Simulation summary

With harmonic transition-state theory on RPBE//rev-vdW-DF2, we obtain for the reaction NH3* → NH2* + H* on Ru(0001) precovered with 1.3 PhEt per nm² (1.59 nm² cell, PhEt: ethylbenzene) a base-10 logarithm of the forward reaction rate constant in s⁻¹ at 200 °C of -2.5, a base-10 logarithm of the forward reaction rate constant in s⁻¹ at 300 °C of 0.2, a base-10 logarithm of the forward reaction rate constant in s⁻¹ at 400 °C of 2.1, a log10 k$_{b}$ (s⁻¹ per site, unit coverages) at 300 °C of -0.4 and a log10 of the reactive sticking probability at 300 °C, assuming no blocking by the layer of -12.3. Calculations on the reaction Mo(cyclo[CCHCHCHCH])(Cp)* → Mo(Cp)* + cyclo[CCHCHCHCH]* on Mo(321) with harmonic transition-state theory on rev-vdW-DF2 (remark: this method missed its lab check on barriers) yield a base-10 logarithm of the forward reaction rate constant in s⁻¹ at 200 °C of 8.9, a base-10 logarithm of the forward reaction rate constant in s⁻¹ at 300 °C of 9.6, a base-10 logarithm of the forward reaction rate constant in s⁻¹ at 400 °C of 10.1 and a log10 k$_{b}$ (s⁻¹ per site, unit coverages) at 300 °C of 7.9. With harmonic transition-state theory on optB88-vdW//rev-vdW-DF2, we obtain for the reaction Al(acac)(CH3)2* → Al(CH3)2* + acac* on Rh(211) (acac: acetylacetonate) (remark: the same calculation in rev-vdW-DF2 missed its lab check on barriers; only an estimate, as no saddle converged) a base-10 logarithm of the forward reaction rate constant in s⁻¹ at 200 °C of 4.1, a base-10 logarithm of the forward reaction rate constant in s⁻¹ at 300 °C of 5.5, a base-10 logarithm of the forward reaction rate constant in s⁻¹ at 400 °C of 6.4, a log10 k$_{b}$ (s⁻¹ per site, unit coverages) at 300 °C of 5.2 and a log10 γ at 300 °C, γ = reaction probability per gas-surface collision of 0.0.